First-principles data

Within optB88-vdW//r2SCAN+rVV10, the reaction Ru(EtCp)2 → C14H17Ru* + H* (by C-H scission; Ru(EtCp)2 = bis(ethylcyclopentadienyl)ruthenium) at a full inhibitor layer of ethanol (bound by EtOH → C2H5O* + ½ H2; 5.7 per nm²) on clean ruthenium (0001) surface (lateral cell area: 1.57 nm²) (remark: not checked against measurements; the inhibitors move aside, over an unknown barrier) is found to have a ΔE‡ relative to the separated reactants of 0.88 eV, a ΔE‡ (from the adsorbed state) of 1.74 eV, an ETS(inhibited) − ETS(uninhibited), each at its best site of 2.56 eV and a reaction energy from the separated reactants to the adsorbed products of 0.04 eV.

D022-TiGa₃ (#139) was studied in RPBE (remark: not checked against measurements), where its (ρ₀λ)_a, constant mean free path equals 14.4 ×10⁻¹⁶ Ω m², its ρ₀λ product along c (constant mean free path approximation) equals 15.8 ×10⁻¹⁶ Ω m² and its directionally averaged resistivity–mean free path product, constant-λ approximation equals 14.8 ×10⁻¹⁶ Ω m².

Within r2SCAN (VASP), substitutional B solute on the Ge site at a coherent (111) twin boundary in germanium (#227) (charge state -1, relative to its bulk site) (remark: not checked against measurements) is found to have a site energy at 1.2 Å from the fault center (hexagonal stacking) of 0.072 eV, a segregation energy in a cubic-stacked layer 2.1 Å from the fault centre of 0.019 eV, a segregation energy in a cubic-stacked layer 4.5 Å from the fault centre of 0.004 eV and a segregation energy in a cubic-stacked layer 5.3 Å from the fault centre of -0.002 eV.

Within transition-state theory on r2SCAN+rVV10, the reaction N-H* + RuCp2 → N-Ru(C5H5)* + CpH (RuCp2 = bis(cyclopentadienyl)ruthenium) at a full inhibitor layer of acetic acid (bound by AcOH + NH2* → C2H3O2* + NH3; 4.3 per nm²), less one molecule per cell, on a-Si₃N₄ surface bearing 4.3 NH₂ groups and 4.3 NH groups per nm² (cell footprint 1.16 nm², gas pressure set to 10 Pa) (remark: not checked against measurements; its edge-sharing tetrahedra may be unusually reactive; one patch of a glass that a learned potential made; the slab has a lower form; with estimated vibrations) is found to have an Arrhenius activation energy of the reaction from the adsorbed state at 250 °C of 3.27 eV, a log10 of the frequency factor for reaction of the adsorbed molecule in s⁻¹ at 250 °C of 11.8, a base-10 logarithm of the unimolecular rate constant from the adsorbed state in s⁻¹ at 250 °C of -19.7, a lg(k_rev/s⁻¹), T = 250 °C of 7.5 and a log10 of the fraction of impinging molecules that react at 250 °C of -28.9.

The reaction H(g) + H* → H2(g) (abstraction by a radical) at a surface Si atom on H-covered Si(001)-2×1, with one C atom just under the site (2.36 nm² cell) was studied in ωB97M-V//r2SCAN+rVV10 with a CCSD(T) cluster correction (remark: r2SCAN+rVV10 missed its lab check on barriers; no saddle was found), where its Ea,overall incl. desorption (largest energy increase from any state to a later one) equals 0.06 eV.

Within HSE, substitutional selenium on the tungsten sublattice of an unsupported 2H-WSe₂ monolayer at 2% tensile biaxial strain (remark: not checked against measurements) is found to have a formation energy when neutral (from solid Se and bcc W) of 4.85 eV, a neutral defect formation energy (W-rich) of 5.81 eV and a neutral defect formation energy (Se-rich) of 2.95 eV.

Within r2SCAN+rVV10, an orthorhombic (Pca2_1) Hf₀.₅Zr₀.₅O₂(001) ferroelectric capacitor with Ti-terminated TiN(111) electrodes at zero bias (8 cation planes thick, ordered alloy, rock-salt TiN strained to fit the film, abrupt single-domain model, polarization counted from cubic fluorite, polarized from bottom to top, with one O vacancy between cation planes 7 and 8 from the bottom, on a site that is fourfold in the bulk, one per 79 Å², neutral cell, planes counted from the interface that the polarization points away from) (remark: not checked against measurements; the film became distorted at an interface) is found to have a defect-induced band-edge shift in cation plane 7 (referenced to EF) of 0.26 eV and a defect-induced band-edge shift in cation plane 8 (referenced to EF) of 0.22 eV.

Within PBEsol (partly with r2SCAN force constants) + T-matrix and Boltzmann transport, an In-on-Ge substitution in tetragonal germania (net charge -1 per defect, number density 1 x 10^20/cm^3, scattering by free charge carriers excluded) (remark: the same calculation in r2SCAN missed its lab check on dopants that give free carriers; the defect's scattering is probably a little low) is found to have a κL (⊥ c, 300 K) of 29.1 W m⁻¹ K⁻¹ and a lattice thermal conductivity along the c axis at 300 K of 47.9 W m⁻¹ K⁻¹.

the gas-phase dissociative electron attachment e⁻ + NiH(acac) → NiH + acac⁻ (acac: acetylacetonato) was studied in ωB97M-V//ωB97X-D3(BJ) (remark: not checked against measurements), where its 0 K thermochemical limit for the reaction equals 0.73 eV.

Within LDA on r2SCAN geometries, shear displacement of 1/3[1̄21̄0] across the (101̄0) slip plane in aluminum nitride (#186) (glide-plane interlayer distance 1.78 Å, biaxially compressed by 2% parallel to the slip plane) (remark: not checked against measurements) is found to have an unstable stacking fault energy γ_usf with relaxation only normal to the slip plane of 2247 mJ/m².

interstitial H near SiO₂ on Si-strained Si₀.₇₅Ge₀.₂₅(001) (site 6.8 Å into the Si₀.₇₅Ge₀.₂₅ layer from interface 2, +1 charge state bonded to 1 Ge + 1 Si, -1 charge state bonded to 1 Si) was studied in TASK (remark: one site in one model; a metastable level in HSE06; the same calculation in HSE06 missed its lab check), where its Et − Ev (+1/0), Si₀.₇₅Ge₀.₂₅ equals 0.46 eV.

the reaction Si3H8* + Cl* → SiH3SiH2SiH2* + HCl* on Si-terminated hexagonal MoSi2(10-11) was studied in harmonic transition-state theory on rev-vdW-DF2 (remark: this method missed its lab check on barriers; a bond is so stretched that an adsorbate may be little more than its pieces; a lower path, on which other bonds change too, may exist), where its log10(k_rev/s⁻¹) at 300 °C, per site at unit coverages equals 0.4.